First-principles data

tetragonal Pt7Ga2Sn (100) (space group No. 139), film thickness 6.1 Å by r2SCAN => DOS near EF (about ±0.2 eV) 0.523 states/eV per atom
cubic Cs2KInCl6 (space group No. 225) by PBEsol => volume 32.3 A^3/atom